## fluorinated bixbyite Y$_2$O$_3$(111) slab with 3.1 bridge-site F atoms per nm² of surface, surface Y atom (bonded to 5 O, and to O of the adsorbate; 1.4 Å below the adsorbate-free surface's top heavy atom; one of 3 alike) beside reacted HCOOH (split into CHO2 (on Y) and H (on O)), adsorption density 0.52 nm⁻²
r2SCAN on r2SCAN+rVV10 geometries results
remark: other products may be lower
ground-state QTAIM charge of Y: 2.23 e
net Bader charge of the core-ionized yttrium atom, core-hole charge included: 2.56 e